Compound & Space group & Case & Theory & Remark & Total spin population on the Hf atoms [electrons] & Total spin population on the Li atoms [electrons] & Total spin population on the O atoms [electrons] & Total spin population on the Y atoms [electrons] \\
\hline
monoclinic HfO₂ & #14 & lithium–yttrium complex (Liᵢ–Y_{Hf}), charge state +1, total spin 1/2, approximate point group C1 & PBEsol on HSE06 geometries & a lower, rearranged state exists & -0.04 & 0.00 & 1.05 & 0.00 \\